Simulation summary

We ran HSE06 hybrid DFT on In substituting for Sn in SrCaNi4Sn2 (P-6m2) (1 in 8) and found that its near-Fermi-level density of states (DOS, window half-width ≈ 0.4 eV) is 0.475 states/eV per atom.

We ran HSE06 hybrid DFT on a Ge dopant on a Se site (site 1 of 2) in 4Hb-tantalum diselenide (P6_3/mmc) (site fraction 1/24) and found that its near-Fermi-level density of states (DOS, window half-width ≈ 0.4 eV) is 0.436 states/eV per atom.

We ran r2SCAN meta-GGA on a Pb dopant on a Ge site (next to 1 Ge and 4 Rh) in orthorhombic Ge4IrRh3Y2 (C222) (site fraction 1/12) and found that its near-Fermi-level density of states (DOS, window half-width ≈ 0.4 eV) is 0.436 states/eV per atom.

When a Cu dopant on a Co site (site 4 of 4) in trigonal Co8MoNb3 (P3m1) (4.17% Cu doping) is calculated with DFT (PBEsol), the near-Fermi-level density of states (DOS, window half-width ≈ 0.4 eV) is 1.500 states/eV per atom, the spin polarization around the Fermi energy is -1.05 %, the total spin magnetic moment of the cell is 1.724 μ_B and the largest local magnetic moment (spin contribution) is 0.236 μ_B.

We ran r2SCAN meta-GGA on neutral H at an interstitial site in orthorhombic CrHf2N3 (Immm) (simulation box of 30 atoms) and found that its near-Fermi-level density of states (DOS, window half-width ≈ 0.4 eV) is 0.265 states/eV per atom, its spin polarization around the Fermi energy is -1.77 %, its total spin magnetic moment of the cell is 12.92 μ_B and its largest local magnetic moment (spin contribution) is 2.966 μ_B.

We ran DFT-LDA on monoclinic Ag4GaSn (C2/m) and found that its near-Fermi-level density of states (DOS, window half-width ≈ 0.4 eV) is 0.293 states/eV per atom.

When a Li dopant on a Zn site (site 2 of 3) in tetragonal Ba2In3SnZn4 (P-4m2) (site fraction 1/16) is calculated with r2SCAN+SOC, the near-Fermi-level density of states (DOS, window half-width ≈ 0.4 eV) is 0.406 states/eV per atom.

When tetragonal Al2BaPt2 (I4/mmm) is calculated with HSE06 hybrid DFT, the near-Fermi-level density of states (DOS, window half-width ≈ 0.4 eV) is 0.392 states/eV per atom.

When a neutral Ir-on-Zn antisite in tetragonal IrRh6Zn (P4/mmm) (simulation box of 32 atoms) is calculated with DFT-LDA, the near-Fermi-level density of states (DOS, window half-width ≈ 0.4 eV) is 1.107 states/eV per atom.

We ran DFT (PBEsol) on monoclinic Co2Ge8NiPd (C2) and found that its near-Fermi-level density of states (DOS, window half-width ≈ 0.4 eV) is 0.314 states/eV per atom and its ΔE_mix vs. C2 Co3NiGe8 and C2 Pd3NiGe8 is 8.538 meV/atom.

We ran DFT (PBEsol) on cubic Al2NiW (Fm-3m) and found that its near-Fermi-level density of states (DOS, window half-width ≈ 0.4 eV) is 0.851 states/eV per atom.

When hexagonal Cu5Mg (P6/mmm) is calculated with HSE03, the near-Fermi-level density of states (DOS, window half-width ≈ 0.4 eV) is 0.280 states/eV per atom.

We ran HSE12s on Ca4Ag3Ge (R-3m) and found that its near-Fermi-level density of states (DOS, window half-width ≈ 0.4 eV) is 0.378 states/eV per atom.

When a neutral In vacancy (site 5 of 8) in monoclinic AsIn8N7 (Pm) (simulation box of 32 atoms) is calculated with r2SCAN meta-GGA (remark: doubtful: the cell, or its vacuum, may be too small for this result), the near-Fermi-level density of states (DOS, window half-width ≈ 0.4 eV) is 0.225 states/eV per atom.

When eta-carbide-type Cu2OTi4 is calculated with HSE06 hybrid DFT, the near-Fermi-level density of states (DOS, window half-width ≈ 0.4 eV) is 0.344 states/eV per atom, the spin polarization around the Fermi energy is -13.84 % and the largest local magnetic moment (spin contribution) is 0.481 μ_B.

We ran DFT (PBEsol) on a Hf dopant on a Nb site (site 2 of 2) in rhombohedral C5Nb2Ta2Ti (R3m) (site fraction 1/8) and found that its near-Fermi-level density of states (DOS, window half-width ≈ 0.4 eV) is 0.317 states/eV per atom.

We ran DFT-LDA on a neutral S self-interstitial in trigonal CCuNb2S2 (P3m1) (simulation box of 24 atoms) and found that its near-Fermi-level density of states (DOS, window half-width ≈ 0.4 eV) is 0.267 states/eV per atom.

When a neutral Sb-on-In antisite in hexagonal Au2InSb (P-6m2) (simulation box of 32 atoms) is calculated with WC, the near-Fermi-level density of states (DOS, window half-width ≈ 0.4 eV) is 0.405 states/eV per atom.

We ran vdW-DF2 on Ge substituting for Si (5-fold site) in La2VIr4Si3 (P-4m2) (1 in 9) and found that its near-Fermi-level density of states (DOS, window half-width ≈ 0.4 eV) is 0.682 states/eV per atom, its spin polarization around the Fermi energy is -3.32 % and its largest local magnetic moment (spin contribution) is 0.511 μ_B.

When a neutral Sc vacancy (site 3 of 3) in tetragonal CuSc5Zn4 (P4/mmm) (simulation box of 40 atoms) is calculated with DFT (PBEsol), the near-Fermi-level density of states (DOS, window half-width ≈ 0.4 eV) is 0.832 states/eV per atom.

We ran DFT-LDA on tetragonal CuMo (P4/mmm) and found that its near-Fermi-level density of states (DOS, window half-width ≈ 0.4 eV) is 0.657 states/eV per atom.

We ran HSE06 hybrid DFT on a Hf dopant on a Ti site (14-fold site) in trigonal Sn7Ti10 (P-31m) (site fraction 1/20) and found that its near-Fermi-level density of states (DOS, window half-width ≈ 0.4 eV) is 0.596 states/eV per atom.

When a neutral Ta-on-Ru antisite in tetragonal RhRu2Ta (P4/mmm) (simulation box of 32 atoms) is calculated with DFT (PBEsol), the near-Fermi-level density of states (DOS, window half-width ≈ 0.4 eV) is 0.873 states/eV per atom.

We ran DFT (PBEsol) on a Pd dopant on a Pt site (site 2 of 2) in orthorhombic AlPt2 (Pnma) (6.25% Pd doping) and found that its near-Fermi-level density of states (DOS, window half-width ≈ 0.4 eV) is 0.359 states/eV per atom.